DFT results

Crystal  Space group  Case  expt.  Theory  Remark  Result
Hf2SSe5Sn  Cm  phosphorus dopant on a selenium site (site 3 of 3), sublattice concentration 1/30  -  rVV10  -  substitution energy 1.8 eV
Mo2TaTi (001)  Cmcm  thickness t = 6.7 Å  -  HSE12  doubtful: it includes the strain energy of another functional's geometry  surface energy 2.6 J/m²
Heusler InPd2Sc (110)  -  thickness t = 9.2 Å  -  PBEsol  -  surface energy 1.3 J/m²
NiPd4  -  (001)-oriented slab, ~9 Å thick ({100} of the parent cubic lattice), outermost Pd replaced by Pt  -  SCAN+rVV10  -  work function 6.0 eV
Zr4TiZn5  P4/mmm  -  -  r2SCAN+D3(BJ)-ATM  -  formation energy -0.3 eV per atom
PtS6Zr2  P-3m1  bismuth dopant on a platinum site, sublattice concentration 1/4  -  r2SCAN+D3(BJ)  -  calculated widest gap near the Fermi level 0.653 eV; calculated gap between filled and empty levels 0.000 eV
gallium monosulfide  Pnnm  neutral vacancy on the sulfur sublattice, 64-atom supercell  -  r2SCAN  -  mean outward shift of the defect site's first shell of neighbours -0.382 Å; largest shift of a host atom 0.454 Å
dipalladium silicide  Fm-3m  aluminum dopant on a silicon site, sublattice concentration 1/8  -  r2SCAN+SOC  -  substitution energy -0.3 eV
GaInS2Se  Cmc21  2D form, 3-layer stack  -  HSEsol  doubtful: the cell may not be fully relaxed  calculated smallest direct gap 2.634 eV
Ca2GaIr2Si  P4mm  -  -  LDA  -  density of states within about 0.4 eV of the Fermi level 0.433 states/eV per atom
CaGeSr (110)  F-43m  thickness t = 5.2 Å  -  PET-OMat-S+D3(BJ) (machine-learned potential)  -  surface energy 0.7 J/m²
Cu2SSe2Si (100)  Cmc21  thickness t = 11.4 Å  -  GW (G₀W₀@r2SCAN)  -  calculated smallest direct gap 2.528 eV
In3Sn  P4/mmm  -  -  PBEsol  doubtful  density of states within about 0.4 eV of the Fermi level 0.467 states/eV per atom
AsCdISr  R-3m  -  -  rVV10  -  electron effective mass 0.11 electron masses
AlBaCu2  R-3m  -  -  HSEsol  -  calculated band gap 0.0 eV
Pt5Se6Te4  P3m1  -  -  r2SCAN+D3(BJ)  -  density of states within about 0.4 eV of the Fermi level 0.301 states/eV per atom
HgSe2Zn (010)  Cm  thickness t = 4.1 Å  -  HSE06  -  mean distance to the nearest neighbour 2.440 Å; distance between the film's outermost nuclei 2.688 Å; shortest distance between two atoms 2.383 Å
B2Co2Mg (100)  I4/mmm  thickness t = 5.1 Å  -  AM05  doubtful: it includes the strain energy of another functional's geometry  surface energy 3.0 J/m²
Bi4GeTe7  P-3m1  scandium dopant on a bismuth site (site 2 of 2), sublattice concentration 1/12  -  rVV10  doubtful  substitution energy -2.1 eV
AlGe2LaTi  I-4m2  -  -  PBEsol  -  lowest optical phonon at the zone centre (negative if imaginary) 116.4 cm⁻¹
Cs3Li2RbSb2  Pm  -  -  PBEsol  doubtful  hole mass (harmonic mean over directions) 3.349 m_e
AuNiSb  F-43m  mercury dopant on a gold site, sublattice concentration 1/8  -  PBEsol+DMFT  -  largest lasting moment of a d shell in the paramagnet 0.068 μB; largest instantaneous moment of a d shell 0.959 μB
Ti4CoNiAl5  Pm  -  -  MACE-MPA-0 (machine-learned potential)  -  bulk modulus 119 GPa
baddeleyite titanium(IV) oxide  -  palladium dopant on a titanium site, sublattice concentration 1/8  undoped TiO2 (anatase, I41/amd): band gap = 3.2 eV (bulk value)  GW (G₀W₀@PBE)  -  calculated widest gap near the Fermi level 2.678 eV; calculated gap between filled and empty levels 2.678 eV
Sn3GeSi9C  Cm  -  -  PET-OMat-S (machine-learned potential)  -  bulk modulus 71 GPa
AgCa2Cu3P4  P-4m2  -  -  MACE-MPA-0 (machine-learned potential)  -  elastic constant C44 27.41 GPa; Poisson's ratio (Hill average) 0.345
FO3SeY  P21/m  arsenic dopant on an oxygen site (3-fold site), with 8.33% arsenic  -  RS-DDH  -  calculated gap between filled and empty levels 3.239 eV; net spin moment of the cell 1 μB; largest spin moment on one atom 0.407 μB
InO8ScW2  P-3m1  neutral vacancy on the tungsten sublattice, vs. pure elements, 36 atoms/cell  -  PBEsol  -  formation energy 3.3 eV
AuLaS2 (001)  Pmma  thickness t = 17.3 Å  -  r2SCAN  -  surface energy 0.3 J/m²
V3W5  Im-3m  Ti substituting for W (next to 6 V and 2 W), 1 in 20  -  r2SCAN  -  substitution energy 0.3 eV
C2Ge6Si7Sn  Cm  boron dopant on a carbon site (4-fold site), sublattice concentration 1/6  -  PBEsol  -  substitution energy -0.7 eV
HSSeV  Pm  -  -  HSE06+D3(BJ)  -  median energy of the optical transitions 4.250 eV